Simulation summary

Rb3Bi, thin (110)-oriented layer, ca. 10 Å thick, outermost rubidium exchanged for sodium
functional: PBEsol
calculated bandgap energy: 0.00 eV